Calculated properties

[LDA] monoclinic Al3GaSb3As [Pm, #6]: V/N = 26.7 Å^3/atom
[HSE06] rhombohedral La2TeS [R-3m, #166] (remark: without LO-TO splitting): top zone-centre optical mode = 274 1/cm
[PBEsol+D3] orthorhombic GaBNP [Pmc2_1, #26], under uniaxial strain of -3.6% in the [100] direction: theoretical band-gap energy = 0.15 eV
[r²SCAN] rhombohedral intermetallic Cu5Mg [R32, #155]: formation energy = 0.00 eV atom⁻¹